Ge1 Se1, free-standing 2D crystal, +3% biaxial strain in its plane; DFT-PBE; electron affinity 3.61 eV
In1 S3 Sc1, free-standing 2D crystal; r²SCAN+SOC (remark: doubtful); electron affinity 4.60 eV
GeBi2Te4, sheet, on the lattice of MnBi2Te4; vdW-DF; electron affinity 3.96 eV
In3Ga5Se8, sheet; DFT (LDA) (remark: doubtful); electron affinity 4.19 eV